Calculated properties

| Formula | Space group | Functional | Result |
|---|---|---|---|
| Be₂Ge₃As₂Te | P4̄m2 | an optimally tuned hybrid (PBE-based, with a spin-orbit correction) | calculated Eg,dir − Eg,fund (OT hybrid functional) 0.00 eV |
| HgF₂·H₂O | P2₁/m | an optimally tuned hybrid (PBE-based, with a spin-orbit correction) | calculated Eg,dir − Eg,fund (OT hybrid functional) 0.24 eV |
| ScAl₃N₄ | Cmmm | an optimally tuned hybrid (PBE-based) | calculated Eg,dir − Eg,fund (OT hybrid functional) 0.00 eV; SR exact-exchange weight from optimal tuning 23.3 %; Wannier spread Ω of the orbital used for tuning 1.47 Å² |
| Ta₃NbO₄(AsO₄)₄ | P2₁ | an optimally tuned hybrid (PBE-based, with a spin-orbit correction) | calculated Eg,dir − Eg,fund (OT hybrid functional) 0.00 eV |
| RbPSeS₂ | Immm | an optimally tuned hybrid (PBE-based, with a spin-orbit correction) | calculated Eg,dir − Eg,fund (OT hybrid functional) 0.06 eV |
| Ba₂PaAs₃ | C2/m | an optimally tuned hybrid (PBE-based, with a spin-orbit correction) | calculated Eg,dir − Eg,fund (OT hybrid functional) 0.06 eV |
| orthorhombic BaZn₂As₂ | - | an optimally tuned hybrid (PBE-based, with a spin-orbit correction) | calculated Eg,dir − Eg,fund (OT hybrid functional) 0.00 eV |
| N₂O (dinitrogen monoxide) | Pnma | an optimally tuned hybrid (PBE-based) | calculated Eg,dir − Eg,fund (OT hybrid functional) 0.03 eV; SR exact-exchange weight from optimal tuning 51.0 %; Wannier spread Ω of the orbital used for tuning 1.92 Å² |
| Mg₂Cd₃TeS₄ | I4̄m2 | an optimally tuned hybrid (PBE-based, with a spin-orbit correction) | calculated Eg,dir − Eg,fund (OT hybrid functional) 0.00 eV |
| LaCuOSe (lanthanum copper oxyselenide) | P4/nmm | an optimally tuned hybrid (PBE-based, with a spin-orbit correction) | calculated Eg,dir − Eg,fund (OT hybrid functional) 0.00 eV |
| NaLu₂CuSe₄ | P2/m | an optimally tuned hybrid (PBE-based, with a spin-orbit correction) | calculated Eg,dir − Eg,fund (OT hybrid functional) 0.27 eV |
| TlSbO4 | P2/c | an optimally tuned hybrid (PBE-based, with a spin-orbit correction) | calculated Eg,dir − Eg,fund (OT hybrid functional) 0.40 eV |
| Li₃Ti₃Ta₅Ir₈Si₈ | R3m | an optimally tuned hybrid (PBE-based, with a spin-orbit correction) | calculated Eg,dir − Eg,fund (OT hybrid functional) 0.00 eV |
| TaBO4 | I41/amd | an optimally tuned hybrid (PBE-based, with a spin-orbit correction) | calculated Eg,dir − Eg,fund (OT hybrid functional) 0.05 eV |
| 1T-hafnium disulphide | - | an optimally tuned hybrid (PBE-based, with a spin-orbit correction) | calculated Eg,dir − Eg,fund (OT hybrid functional) 0.89 eV |
| RbAgIn₂O₄ | P3̄m1 | an optimally tuned hybrid (PBE-based, with a spin-orbit correction) | calculated Eg,dir − Eg,fund (OT hybrid functional) 0.88 eV |
| CaC3H3Br2 | P-3 | an optimally tuned hybrid (PBE-based, with a spin-orbit correction) | calculated Eg,dir − Eg,fund (OT hybrid functional) 0.00 eV |
| HgF2 | P42/mnm | an optimally tuned hybrid (PBE-based, with a spin-orbit correction) | calculated Eg,dir − Eg,fund (OT hybrid functional) 0.03 eV |
| cubic pyrochlore yttrium pyrogermanate | - | an optimally tuned hybrid (PBE-based, with a spin-orbit correction) | calculated Eg,dir − Eg,fund (OT hybrid functional) 0.10 eV |
| LiCdAlP2 | I212121 | an optimally tuned hybrid (PBE-based, with a spin-orbit correction) | calculated Eg,dir − Eg,fund (OT hybrid functional) 0.00 eV |
| Mg₂GeO₄ (magnesium orthogermanate) | Fd3̄m | an optimally tuned hybrid (PBE-based, with a spin-orbit correction) | calculated Eg,dir − Eg,fund (OT hybrid functional) 0.00 eV |
| GaAl₅O₉ | P3c1 | an optimally tuned hybrid (PBE-based, with a spin-orbit correction) | calculated Eg,dir − Eg,fund (OT hybrid functional) 0.02 eV |
| BaGe₂O₅ (barium digermanate) | Cmce | an optimally tuned hybrid (PBE-based, with a spin-orbit correction) | calculated Eg,dir − Eg,fund (OT hybrid functional) 0.00 eV |
| KPb2Cl5 | P21/c | an optimally tuned hybrid (PBE-based, with a spin-orbit correction) | calculated Eg,dir − Eg,fund (OT hybrid functional) 0.11 eV |
| Sr₃Ge₇Si₅O₂₇ | P1 | an optimally tuned hybrid (PBE-based, with a spin-orbit correction) | calculated Eg,dir − Eg,fund (OT hybrid functional) 0.00 eV |
| HgZnBeTe3 | C2221 | an optimally tuned hybrid (PBE-based, with a spin-orbit correction) | calculated Eg,dir − Eg,fund (OT hybrid functional) 0.00 eV |
| BaCu₂GeSe₂S₂ | P3₁21 | an optimally tuned hybrid (PBE-based, with a spin-orbit correction) | calculated Eg,dir − Eg,fund (OT hybrid functional) 0.04 eV |
| 15R-silicon carbide | R3m | an optimally tuned hybrid (PBE-based) | calculated Eg,dir − Eg,fund (OT hybrid functional) 1.29 eV; SR exact-exchange weight from optimal tuning 25.3 %; Wannier spread Ω of the orbital used for tuning 2.06 Å² |
| CdZn₃O₄ | Pmn2₁ | an optimally tuned hybrid (PBE-based, with a spin-orbit correction) | calculated Eg,dir − Eg,fund (OT hybrid functional) 0.00 eV |
| ZnB₄O₇ (zinc tetraborate) | Cmcm | an optimally tuned hybrid (PBE-based, with a spin-orbit correction) | calculated Eg,dir − Eg,fund (OT hybrid functional) 0.20 eV |
| Ca₁₅Al₄Sb₆Te₁₂ | C2/m | an optimally tuned hybrid (PBE-based, with a spin-orbit correction) | calculated Eg,dir − Eg,fund (OT hybrid functional) 0.39 eV |
| BaThAs₂ | P6₃/mmc | an optimally tuned hybrid (PBE-based, with a spin-orbit correction) | calculated Eg,dir − Eg,fund (OT hybrid functional) 0.04 eV |